Simulation summary

Task: estimate the r2SCAN meta-GGA result for a Nb3Pt gate on amorphous ZrO2 (remark: a learned potential made the glass).
Answer: vacuum work function of the separated metal slab 3.988 eV and unrelaxed interfacial separation energy per unit area 3.264 J/m2

Q: What does r2SCAN+rVV10 with HSE06 band edges give for ZnSnAs2(101) grown on ZnGeAs2(101), coincidence cell 2 (remark: not checked against measurements)?
A: The VBM of the film relative to the substrate is 0.00 eV and the CBM of the film relative to the substrate is -0.38 eV.

Q: What does r2SCAN+rVV10 give for KLaO2(10-14)/ScAlN2(010) [wurtzite (10-10)]?
A: The work of separation W_sep is 1.18 J/m2, the minimum interfacial distance is 2.13 Å and the interfacial dipole shift is -1.82 eV.

Task: estimate the r2SCAN meta-GGA result for a Ti3Co gate on amorphous ZrO2 (remark: a learned potential made the glass).
Answer: vacuum work function of the separated metal slab 3.632 eV and unrelaxed interfacial separation energy per unit area 4.132 J/m2

Task: estimate the r2SCAN+rVV10 with HSE06 band edges result for P42/nmc ZrO2(100) on Pna21 MgGeN2(010).
Answer: VBM of the film relative to the substrate -1.92 eV and CBM of the film relative to the substrate -0.40 eV

Task: estimate the r2SCAN with HSE06 band edges result for largely disordered NiZr on amorphous Al2O3 (remark: a learned potential made the glass; doubtful).
Answer: barrier height ΦBp 4.896 eV

Q: What does r2SCAN with HSE06 band edges give for Si(110) with an Au2Ga overlayer (remark: this method failed its lab check)?
A: The barrier height ΦBn is 0.76 eV and the barrier height ΦBp is 0.36 eV.

Q: What does r2SCAN+rVV10 with HSE06 band edges give for KHoS2(0001) grown on BaCl2(001) (remark: 4f levels left out)?
A: The VBM of the film relative to the substrate is 3.00 eV and the CBM of the film relative to the substrate is -0.07 eV.

Task: estimate the r2SCAN+rVV10 result for Fm-3m Co(111) on Fm-3m Mg2Ge(111).
Answer: minimum interfacial distance 2.56 Å and interfacial dipole shift 2.06 eV

Task: estimate the r2SCAN+rVV10 result for SrCuAs(10-12)/MgGeAs2(110).
Answer: work of separation W_sep 1.28 J/m2, minimum interfacial distance 2.38 Å and interfacial dipole shift -1.37 eV

Q: What does r2SCAN+rVV10 with HSE06 band edges give for the MgWO4(−111)–Au(111) interface?
A: The barrier height ΦBn is 1.05 eV.

Task: estimate the HSE06 + spin-orbit coupling result for the junction between Al0.0625Ga0.9375P0.875Sb0.125 and AlAs, strained to Al0.3125Ga0.6875As (001).
Answer: CBM of the second layer relative to the first layer -0.019 eV, VBM of the first layer relative to the second layer 0.496 eV, calculated Eg(first layer) 1.502 eV and calculated Eg(second layer) 1.979 eV

Task: estimate the r2SCAN+rVV10 with HSE06 band edges result for ScAlN2(010) [wurtzite (10-10)] grown on InSe(0001) (P-6m2).
Answer: VBM of the film relative to the substrate 0.34 eV and CBM of the film relative to the substrate 3.45 eV

Q: What does r2SCAN+rVV10 give for a ZrSSe/MoSSe heterobilayer?
A: The adhesion energy is 15.75 meV Å⁻², the d_int is 3.505 Å and the dipole-induced potential step at the interface is 0.091 eV.

Q: What does r2SCAN with hybrid band edges give for Ga2AsSb covered by amorphous Mg0.1Ca0.9O (remark: a learned potential made the glass; this method failed its lab check)?
A: The CBM of the insulator relative to the semiconductor is 1.734 eV and the VBM of the semiconductor relative to the insulator is 2.673 eV.

Task: estimate the r2SCAN+rVV10 result for CoSi2(110)/Ca3Ti2O7(100) (remark: this method failed a lab check: work of separation).
Answer: work of separation W_sep 1.08 J/m2

Q: What does dielectric-dependent PBE0 give for 4H-SiC covered by amorphous Zr0.4Ti0.6O2 (remark: a learned potential made the glass)?
A: The calculated Eg (insulator) is 4.970 eV.

Q: What does r2SCAN+rVV10 give for P42/mnm TiO2(110) on P42/nmc ZrO2(100)?
A: The work of separation W_sep is 1.29 J/m2, the minimum interfacial distance is 1.74 Å and the interfacial dipole shift is 1.62 eV.

Q: What does r2SCAN+rVV10 give for the YF3(010)–Ti(0001) interface (remark: this method failed a lab check: a work of adhesion's change between two substrates)?
A: The work of separation W_sep is 0.94 J/m2, the work of adhesion (lesser of the work of separation and twice the metal surface energy) is 0.94 J/m2 and the contact angle is 127 °.

Task: estimate the r2SCAN+rVV10 result for P4/nmm PbBrF(001) on P42/nmc HfO2(001).
Answer: work of separation W_sep 0.22 J/m2, minimum interfacial distance 3.05 Å and interfacial dipole shift -0.18 eV

Q: What does r2SCAN+rVV10 give for BaO2(001)/Cu2CdSnS4(001)?
A: The work of separation W_sep is 0.50 J/m2, the minimum interfacial distance is 2.19 Å and the interfacial dipole shift is -0.89 eV.

Task: estimate the r2SCAN with HSE06 band edges result for ZnO(000-1) with a LaIr2 overlayer (remark: this method failed its lab check).
Answer: barrier height ΦBn -0.44 eV and barrier height ΦBp 2.94 eV

Task: estimate the HSE06 hybrid DFT result for interstitial O at the NiSi2(001)/Si(001) interface (impurity sheet density 1.69×10¹⁴ cm⁻²) (remark: a lone dopant may differ; an idealized interface; the same calculation in r2SCAN failed its lab check).
Answer: n-type Schottky barrier ΦBn 0.37 eV and ΦBp 0.78 eV

Q: What does r2SCAN+rVV10 give for Pa(110)/ZnSiAs2(101)?
A: The minimum interfacial distance is 2.86 Å and the interfacial dipole shift is -0.59 eV.